DFT results

Crystal; Space group; Theory; Result
CuPtPS₂; No. 36; r2SCAN with spin-orbit coupling; "spin splitting at the conduction edge in r2SCAN 82 meV; valley splitting of the valence edge in r2SCAN 0.000 meV"
Bi₂GeO₅; No. 36; r2SCAN with spin-orbit coupling; "spin splitting at the conduction edge in r2SCAN 0.000 meV; linear coefficient of the conduction edge's spin splitting in r2SCAN 0.13 eV Å; share of Rashba's pattern in the conduction edge's spins in r2SCAN 47 %; share of the conduction edge's spins on one axis in r2SCAN 100 %; overall share of the conduction edge's spins on one axis in r2SCAN 100 %; valley splitting of the valence edge in r2SCAN 0.000 meV"
MgCd₃Te₄; No. 38; r2SCAN with spin-orbit coupling; "spin splitting at the conduction edge in r2SCAN 0.000 meV; linear coefficient of the conduction edge's spin splitting in r2SCAN 0.06 eV Å; share of Rashba's pattern in the conduction edge's spins in r2SCAN 100 %; share of the conduction edge's spins on one axis in r2SCAN 56 %; overall share of the conduction edge's spins on one axis in r2SCAN 56 %; valley splitting of the valence edge in r2SCAN 0.000 meV"